Computed values

La2PdCu4Ga3 [P-4m2]
functional: r2SCAN
optical reflectivity R at 450 nm: 51 %
optical reflectivity R at 550 nm: 56 %
optical reflectivity R at 633 nm: 63 %
optical reflectivity R at 650 nm: 62 %

AgTiO(AsO4) [C2/c]
functional: r2SCAN
Bader partial charge averaged over Ag sites: 0.75 e
Bader partial charge averaged over Ti sites: 2.40 e
Bader partial charge averaged over As sites: 2.85 e
Bader partial charge averaged over O sites: -1.20 e

Rb2NpW3O12 [R-3m]
functional: r2SCAN
formation energy: -2.54 eV/atom

LaHfPd6 [P4/mmm]
functional: r2SCAN
ε2^inter(3 eV): 20
ε2^inter(5 eV): 10